{"compound": "bare tungsten(110)", "system": "reaction Mo(cht)(CO)3 → Mo(cht)(CO)2* + CO* (Mo(cht)(CO)3 = tricarbonyl(cycloheptatriene)molybdenum) at a full inhibitor layer of butanethiol (bound by BuSH → C4H9S* + ½ H2; 6.1 per nm²), 10 Pa gas pressure, 1.48 nm² cell", "method": "transition-state theory on optB88-vdW//r2SCAN+rVV10", "remark": "not checked against measurements; from a constrained structure, not a true saddle; its electronic state is in doubt; the final products' energy is unknown; the inhibitors move aside, over an unknown barrier; with estimated vibrations", "log10 of the net rate per site in s⁻¹ at 150 °C, ignoring competing reactions": -92.6, "log10 of the net rate per site in s⁻¹ at 250 °C, ignoring competing reactions": -75.8, "log10 of the net rate per site in s⁻¹ at 350 °C, ignoring competing reactions": -64.3}
{"compound": "amorphous Ta2O5 with 4.7 OH per nm², carrying the product of O-H* + Ru(EtCp)(dmpd) → O-Ru(EtCp)* + Hdmpd", "system": "reaction Ru(EtCp)* + H2 → RuH* + EtCpH, 1.27 nm² cell", "method": "HSE06-D3(BJ)//r2SCAN+rVV10", "remark": "not checked against measurements; a structure isn't fully relaxed; one patch of a glass that a learned potential made; the precursor's own reaction is doubtful; the slab has a lower form", "E(separated products) − E(separated reactants) [eV]": 3.98}
{"compound": "a-HfO₂ with an OH site density of 6.7 sites/nm²", "system": "dimethylbis(methylcyclopentadienyl)hafnium adsorbed on a full inhibitor layer of acetylacetone (enol) (bound by Hacac + OH* → C5H7O2* + H2O; 3.3 per nm²), 10 Pa gas pressure, 1.19 nm² cell", "method": "transition-state theory on r2SCAN+rVV10", "remark": "not checked against measurements; one patch of a glass that a learned potential made; with estimated vibrations", "log10 of the fractional coverage of physisorbed or chemisorbed intact molecules in equilibrium with the gas at 250 °C, not counting reactions": -8.6}
{"compound": "SiO₂(101) (α-cristobalite, NH₂ coverage 4.9 nm⁻²)", "system": "reaction N-H* + Hf(MeCp)2Me(OMe) → N-Hf(MeCp)2Me* + MeOH (Hf(MeCp)2Me(OMe) = methoxo(methyl)bis(methylcyclopentadienyl)hafnium), 1.63 nm² surface unit cell", "method": "optB88-vdW//r2SCAN+rVV10", "remark": "not checked against measurements; the slab has a lower form; the surface is metastable, as it has a lower form", "E(separated products) − E(separated reactants) [eV]": 0.08}
{"compound": "a-Al₂O₃ with an OH site density of 7.2 sites/nm²", "system": "reaction O-H* + MoO2Cl2 → O-MoO2Cl* + HCl at a full inhibitor layer of (dimethylamino)dimethyl(octyl)silane (bound by SiMe2(nOct)(NMe2) + H* → SiC10H23* + C2H7N; 2.7 per nm²), 10 Pa gas pressure, 1.11 nm² cell", "method": "transition-state theory on rev-vdW-DF2//r2SCAN+rVV10", "remark": "not checked against measurements; an unconfirmed saddle; one patch of a glass that a learned potential made; the slab has a lower form; with estimated vibrations", "log10 of the net rate per site in s⁻¹ at 250 °C, ignoring competing reactions": -10.5, "log10 of the net rate per site in s⁻¹ at 400 °C, ignoring competing reactions": -8.6, "log10 of the net rate per site in s⁻¹ at 550 °C, ignoring competing reactions": -7.3}
{"compound": "Cl-terminated Si₀.₅Ge₀.₅(100)-(2×1) (one Cl per dimer atom)", "system": "reaction Si3H8 → SiH(SiH3)2* + H*, 1.22 nm² surface unit cell", "method": "ωB97M-V//r2SCAN+rVV10", "remark": "r2SCAN+rVV10 missed its lab check on barriers; one random arrangement of the alloy", "transition-state energy relative to the adsorbed state [eV]": 1.87, "saddle-point energy relative to the isolated reactants [eV]": 1.48}
{"compound": "clean c-TaN(100), distorted", "system": "reaction HfCl4 → HfCl3* + Cl* at a full inhibitor layer of bis(dimethylamino)dimethylsilane (bound by SiMe2(NMe2)2 → SiC4H12N* + C2H6N*; 1.3 per nm²), 10 Pa gas pressure, 1.54 nm² cell", "method": "transition-state theory on optB88-vdW//r2SCAN+rVV10", "remark": "not checked against measurements; its electronic state is in doubt; the ideal slab's distortion is peculiar to this cell; with estimated vibrations", "log10 of the rate constant from the adsorbed state in s⁻¹ at 250 °C": 5.6}
{"compound": "bare Ru(0001)", "system": "reaction [C4H9S]* + AlEt3 → Et* + [C4H9S]AlEt2 (AlEt3 = triethylaluminium) at a full inhibitor layer of butanethiol (bound by BuSH → C4H9S* + ½ H2; 5.7 per nm²), less one molecule per cell,, 1.57 nm² cell, gas at 10 Pa", "method": "transition-state theory on optB88-vdW//r2SCAN+rVV10", "remark": "not checked against measurements; no saddle was found; the products lie above the transition state; with estimated vibrations", "log10 of the reaction probability per surface collision at 250 °C": -12.5}
{"compound": "OH-covered Cu₂O(100) (5.6 bridging OH per nm²), a model for native Cu oxide", "system": "reaction C2H5O* + H2O → EtOH + OH* at a full inhibitor layer of ethanol (bound by EtOH + OH* → C2H5O* + H2O; 5.6 per nm²), 1.43 nm² surface unit cell", "method": "r2SCAN+rVV10", "dTS(H–O) of the bond formed in the reaction [Å]": 1.45, "dTS(O–Cu) of the bond formed in the reaction [Å]": 2.14, "dTS(O–H) of the bond cleaved in the reaction [Å]": 1.04, "shorter of the two scissile oxygen–copper bond distances at the transition state [Å]": 1.84, "oxygen–copper distance in the transition state for the longer of the two such bonds broken in the reaction [Å]": 2.23, "minimum possible magnitude of the transition state's imaginary frequency [1/cm]": 106}
{"compound": "bare TiN(100)", "system": "reaction Ru(EtCp)2 → C14H17Ru* + H* (by C-H scission, on the surface's metal atoms; Ru(EtCp)2 = bis(ethylcyclopentadienyl)ruthenium) at a full inhibitor layer of diethyl sulfide (bound by Et2S → C2H5S* + C2H5*; 2.2 per nm²), less one molecule per cell,, 1.78 nm² cell", "method": "r2SCAN+rVV10", "remark": "not checked against measurements; other bonds change too; the inhibitors move aside, over an unknown barrier", "reaction energy with the products still adsorbed, referenced to the separated reactants [eV]": -0.02}
{"compound": "pristine Ge(100) with tilted dimers in a p(2×2) arrangement", "system": "Si3H8 adsorbed, 1.28 nm² surface unit cell", "method": "HSE06-D3(BJ)//r2SCAN+rVV10", "remark": "not checked against measurements", "energy of molecular adsorption, with negative values meaning bound [eV]": -1.10}
{"compound": "NiAl(110) (clean surface)", "system": "MoO2Cl2 adsorbed on a full inhibitor layer of butanethiol (bound by BuSH → C4H9S* + ½ H2; 6.5 per nm²), 0.92 nm² surface unit cell", "method": "rev-vdW-DF2//r2SCAN+rVV10", "remark": "not checked against measurements", "energy of molecular adsorption, with negative values meaning bound [eV]": -0.55}